CsRbH2Cl4 (I422) | DFT (r2SCAN) | formation energy from the elements -1.45 eV per atom